{"formula": "Mg2GeSiN4", "sg": "Pmn2_1", "xc": "GGA-PBEsol", "shear modulus (Hill average) [GPa]": 84.01, "Young's modulus (Hill average) [GPa]": 215.7, "Poisson's ratio (Hill average)": 0.284, "longitudinal speed of sound in a polycrystal [km/s]": 8.539, "transverse speed of sound in a polycrystal [km/s]": 4.692}
{"formula": "GdOCl (1 0 0)", "sg": "P4/nmm", "case": "5.8 Å film", "xc": "GGA-PBEsol", "ionization energy [eV]": 5.47}